Simulation summary

BaCa₇Mn₁₅BeP₁₆ (P3m1) by HSE => calculated band gap Eg 1.14 eV
AgAu₃V₄O₁₆ (P1̄) by r²SCAN => rigidity modulus 18 GPa, Young's modulus 42 GPa
Zr₆Ni₇Sn₆ (C222) by r²SCAN (remark: the magnetic order is undecided) => site magnetic moment (max.) 0.09 μB, saturation magnetisation μ_0M_s 0.00 T, spin polarization ratio at the Fermi energy (absolute value) 44 %, energetic preference for ferromagnetism over the lowest-lying alternative ordering 1 meV per magnetic atom
Ru₂TlP₂ (I4/mmm), face: (0 0 1) by r²SCAN => weighted surface energy of the Wulff shape 0.44 J m⁻², area fraction of the dominant facet family in the Wulff shape 77 %, ECS flatness 6.37, equilibrium crystal shape (ECS) elongation 1, Wadell sphericity of the Wulff polyhedron 0.55, formation energy of a 5-nanometer particle -0.286 eV per atom
CuBe₇Zn₄ (R3m) by r²SCAN => net spin moment 0.00 μB per atom
Y₁₁W₁₂O₄₅(BO₃) (Cm) by r2SCAN+U => D_calc 7.17 g/cm^3, energy relative to competing phases 78 meV atom⁻¹
RbMo₅O₈ (C2/m) by r2SCAN+U => D_calc 6.02 g/cm^3, energy relative to competing phases 53 meV atom⁻¹
LiCuAl (Imma) by r²SCAN => formation energy per atom -0.18 eV per atom
Cu₂Si₂O₅ (P1) by r2SCAN+U+rVV10 => formation energy per atom -2.16 eV per atom
LiSr₅GdMg₅O₁₂ (P2₁/m) by r²SCAN => calculated band gap Eg 3.66 eV
KLi₄Ti₄Ga₆ (P4/mmm), spin polarization neglected by r2SCAN+rVV10 => formation energy per atom -0.37 eV per atom
NaCu₃O₄ (Pm3̄n) by r2SCAN+U => formation energy per atom -0.91 eV per atom
TaIr₅Zn₂ (I4/mmm) by r²SCAN => compression modulus 272 GPa
Ca₂PCl (Fd3̄m), oxygen replacing phosphorus (O_P) by a hydrogen-like model (on r2SCAN's band mass) (remark: a hydrogen-like estimate) => ionisation energy of the O donor (E_CBM − ED) from HSE06 0.04 eV, deepest defect energy level above the VBM or below the CBM, whichever is closer (DFT-HSE06) 0.04 eV
Pd6In2B (P63mc) by GGA-PBEsol => net spin moment 0.00 μB per atom
RhPd₃ZnIn₃ (Fd3̄m) by r2SCAN+rVV10 => calculated band gap Eg 0.00 eV
Heusler Fe₂TiAl(100) slab by RPBE (remark: on the Fe side of (100), next to Al, Fe and Ti) => RPBE dissociative adsorption energy of N₂ (adjacent fragments) -2.12 eV
AgZn₂AlTe₄ (I4̄2m) by r²SCAN => r2SCAN electronic dielectric constant 7.81
Ni₄GeSi (P6̄m2) by r²SCAN => formation energy per atom -0.34 eV per atom
Nb₈NiBeSi₂ (P422) by r²SCAN => formation energy per atom -0.44 eV per atom
CHS₃ (P2₁) by r2SCAN+rVV10 => D_calc 1.95 g/cm^3, energy relative to competing phases 44 meV atom⁻¹, atomization energy per atom 3.86 eV per atom
Li2BeSiSe4 (Pc) by r2SCAN, without spin-orbit coupling, over all directions => CBM effective mass 0.92 m_e
Mn₄Al₃Sn (P4/nmm) by r²SCAN => calculated band gap Eg 0.00 eV
chalcopyrite-type CuPN₂ by r2SCAN+rVV10 => volume per atom 9.5 Å³/atom